Calculated properties

With DFT (r2SCAN), we obtain for Sr₂MgReS₆ (Fm3̄m) a density of states within about 0.2 eV of the Fermi level of 0.615 states/eV per atom.
With DFT (PBEsol), we obtain for HfTiO4 (P21/m) (+1.2% uniaxial strain along [010]) a longest distance from Hf to its first shell of neighbours of 2.275 Å and a mean transverse strain of -0.271 %.
Calculations on Ca₂H₃AsO₆ (P6̄2m) with DFT (PBEsol) (remark: doubtful: the cell is unstable against strain in DFT) yield a Poisson's ratio (Hill average) of 0.402.
Calculations on MnCoPdNi (Pmmm) (+0.5% biaxial strain in the (001) plane) with DFT (PBEsol) yield a volume of 12.0 Å³ per atom.